| Crystal | Space group | Method | Result |
|---|---|---|---|
| Rb2BaVI6 | P21/c | DFT (PBE) | maximum magnetic moment on an individual atom 2.64 μB; saturation magnetic polarisation Js 0.00 T; energy by which FM order is favored over the best competing order 0.0 meV per magnetic atom |
| Rb₂MnPtF₆ | #139 | r2SCAN meta-GGA | volume 17.1 A^3/atom |